Q: What does DD-PBE0 on HSE06 geometries give for Os substituting for In (OsIn) in bixbyite indium oxide (charge +3, spin 1, on the In site with 6 O at a mean 2.19 Å, about C2 symmetry)?
A: The total indium spin population is 0.05 electrons, the total oxygen spin population is 0.65 electrons and the total osmium spin population is 1.30 electrons.

Task: estimate the r2SCAN on HSE06 geometries result for N substituting for P paired with an In vacancy (NP–VIn) in InP (indium phosphide) (charge -2, spin 1/2, about Cs symmetry).
Answer: total indium spin population 0.03 electrons, total nitrogen spin population 0.01 electrons and total phosphorus spin population 0.96 electrons